{"compound": "Ti2N2S", "space_group": "P-3m1", "method": "r²SCAN", "heat of formation [eV per atom]": -1.60}
{"compound": "AgCdCO3H", "space_group": "No. 187", "method": "r²SCAN", "heat of formation [eV per atom]": -0.84}